Computed values

HSE06 ΔSCF on r2SCAN+rVV10 geometries gives a surface Hf atom (bonded to 3 O and 4 F, and to O of the adsorbate; 2.2 Å below the adsorbate-free surface's top heavy atom) beside intact adsorbed RuO4 on fluorinated monoclinic HfO2(-111), with 18.3 F per nm² (coverage 0.76 per nm²) (remark: its lab check passed, but had no case like this; the surface is metastable, as it has a lower form; its calibration, in a metal, may not carry over; a bond of the surface opens; less sure for a transition metal in a compound) an E$_{B}$(Hf 4f7/2) (adsorbate-free surface E$_{vac}$ = 0, calibrated to one experimental line) of 24.95 eV.